{"formula": "tetragonal BaBe₂PAs", "sg": "I4mm", "xc": "PET-OMAD-S (machine-learned potential)", "atomic volume [Å3/atom]": 18}